DFT results

| crystal | space group | case | functional | remark | result |
|---|---|---|---|---|---|
| gas-phase reaction Co(tmeda)Cl2 + AlH(CH3)2 → CoH(tmeda)Cl + Al(CH3)2Cl | - | tmeda: tetramethylethylenediamine | PW6B95-D3(BJ)//ωB97X-D3(BJ) | not checked against measurements | ΔH_r(T = 298 K) 12.3 kJ/mol |
| the reaction HCOOH* + Cl* → HCOO* + HCl* on Rh(100) | - | - | RPBE//rev-vdW-DF2 | freeing the products takes more than this barrier; probably too high; no saddle, and the path may rise further; a reactant or product has no intact minimum | top of the proposed energy profile, referenced to the individually adsorbed reactants 0.96 eV |
| amorphous In-Ga-Zn oxide (In:Ga:Zn = 5:1:3) | - | O atom (bonded to 2 In and 2 Zn; 3.98 Å from the defect) at interstitial H (charge -1; as a hydroxyl; nearest metals In at 2.5 Å, In at 2.5 Å, Zn at 2.5 Å, In at 2.6 Å and In at 2.7 Å) | HSE06 on r²SCAN geometries | such values missed their lab check; a learned potential made the glass; it may ionize in a larger cell; metals trap two of the electrons, and in HSE06 such forms are almost never as stable as charge +1; includes a lasting rearrangement of the glass | NQCC C_Q for ¹⁷O 2.80 MHz |
| free-standing HfO2 slab (parent phase: tetragonal P42/nmc, orientation: (101), cation layers: 8) | - | indexed with a = 3.6 Å, b = 3.6 Å, c = 5.2 Å, coverage of 4 H2O per 45 Å² on each surface | LDA on r²SCAN+rVV10 geometries | not checked against measurements | parent bulk phase energy with the monoclinic (P21/c) bulk set to zero 114.6 meV per cation |
| amorphous indium zinc oxide with an atomic In:Zn ratio of 1:1 | - | In atom (neighbours O at 2.13, 2.14, 2.15, 2.15, 2.27 and 2.51 Å; nearest metal In at 3.24 Å; 2.68 Å from the defect) at interstitial H (charge +1; as a hydroxyl; nearest metals In at 2.6 Å, In at 2.7 Å, In at 2.7 Å, In at 2.8 Å and In at 2.9 Å) | r²SCAN ΔSCF | not checked against measurements; a learned potential made the glass; without the cell's charged background, about 0.2 eV higher per unit of positive charge | E_B(In 3d) − ⟨E_B(In 3d, defect-free film)⟩ 0.45 eV |
| amorphous Ga-Zn oxide (Ga:Zn = 5:1) | - | Ga atom (bonded to 4 O and 1 H; to 4 O without the defect; 1.74 Å from the defect) at an O vacancy with two H 2.7 and 4.2 Å away (charge +2; as one H on metal and a hydroxyl; the missing O was bonded to 3 Ga; the metals nearest to the vacant site are Ga at 2.0 Å, Ga at 2.1 Å, Ga at 2.4 Å, Ga at 2.8 Å and Ga at 3.4 Å) | LAK on r²SCAN geometries | such values missed their lab check; a learned potential made the glass; the sign means little, as η is near 1 | C_Q(⁷¹Ga) -17.6 MHz |
| otherwise hydrogen-terminated Si(110) surface | - | band of the bend of SiH bonded to three Si (8 modes per cell) beside the reacting site before the step GaCl3(g) → GaCl2* + Cl* (at two bonded surface atoms (bare Si and bare Si)), 1.3 nm² per periodic cell | rev-vdW-DF2 | - | intensity-weighted harmonic frequency ΣI_iω_i/ΣI_i 604 1/cm |
| the reaction SiClN(CH3)2* → SiN(CH3)2* + Cl* on Co/Si-terminated CoSi2(110) | - | - | RPBE//rev-vdW-DF2 | - | transition-state energy relative to the adsorbed reactant 0.12 eV |
| the reaction Al(C2H5)3* → Al(C2H5)2* + C2H5* on Al-terminated RuAl(100) precovered with 5.6 Cl per nm² | - | 1.07 nm² cell | harmonic transition-state theory on optB88-vdW//rev-vdW-DF2 | the same calculation in rev-vdW-DF2 missed its lab check on clean surfaces' barriers; the search may have missed a lower arrangement of the layer; may be too fast, as any rise to the separated fragments isn't counted | log10 of the forward rate constant in s⁻¹ at 200 °C 10.5; log10 of the forward rate constant in s⁻¹ at 300 °C 11.0; log10 of the forward rate constant in s⁻¹ at 400 °C 11.4 |
| N adatom on H-terminated Ge(111) (one H per top-layer Ge atom) | - | adsorbate surface density 0.80 × 10¹⁸ m⁻² | r²SCAN+rVV10 | at best metastable, as a reacted form is lower in r2SCAN+rVV10; a bond of the surface opens | minimum N-Ge distance between adsorbate N and surface Ge 1.81 Å |
| amorphous indium zinc oxide with an atomic In:Zn ratio of 1:3 | - | In atom (neighbours O at 2.05, 2.12, 2.14, 2.18 and 2.24 Å; nearest metal Zn at 2.93 Å), no defects, quench #6 | HSE06 ΔSCF on r²SCAN geometries | not checked against measurements; a learned potential made the glass | E_B(In 3d) − ⟨E_B(In 3d, defect-free film)⟩ -0.03 eV |
| adsorbed SiH3SiH2 on the Si-terminated (10-12) surface of NbSi2 at a preadsorbed Si coverage of 13.7 atoms nm⁻² | - | slab cell with a surface area of 1.53 nm² | RPBE//rev-vdW-DF2 | the same calculation in rev-vdW-DF2 missed its lab check on clean surfaces; the layer has a lower arrangement that the search missed | formation energy w.r.t. SiH4(g) + H2(g) -0.20 eV |
| the reaction Si2H6* → SiH3SiH2* + H* on Si-terminated tetragonal WSi2(112) precovered with 14.5 Si per nm² | - | 1.24 nm² cell | harmonic transition-state theory on rev-vdW-DF2 | this method missed its lab check on clean surfaces' barriers; the surface itself rearranges; the layer rearranges into a lower form than its reference; an adsorbed state may be short-lived; the search may have missed a lower arrangement of the layer | log10 of the forward rate constant in s⁻¹ at 200 °C 8.2; log10 of the forward rate constant in s⁻¹ at 300 °C 8.8; log10 of the forward rate constant in s⁻¹ at 400 °C 9.2 |
| beta-Ga2O3 | C2/m | pair made of Ga-site Mg and Ga-site Mg, charge 0, spin 1, on the Ga site with 4 O at a mean 1.84 Å and the Ga site with 6 O at a mean 2.00 Å, about C1 symmetry, nucleus: O with 3 Ga at 1.87 to 2.02 Å, 3.96 Å from the atom with the most spin | DFT-HSE06 | - | N_p↑ − N_p↓ in the atom's PAW sphere 0.218 electrons |
| p(2×2)-O on Ir(111) at a quarter monolayer in fcc hollows | - | band of the antisymmetric Ir-O stretch of O bonded to two Ir and Ru (one mode per cell) at the reacting site after the step RuCp2 → Ru(C5H5)* + C5H5*, 1.0 nm² per periodic cell | rev-vdW-DF2 | not checked against measurements; the product may have lower forms | IR intensity per cell with the field normal to the surface 0.0 km/mol |
| perfect crystal of fluorite NiSi2 | - | stretched perpendicular to the (113) plane at 0 K, zero lateral and shear strain, smallest unit cell, which cannot slip, positive values tensile | DFT-PBEsol | - | normal stress σ at a strain of 30% 20.7 GPa |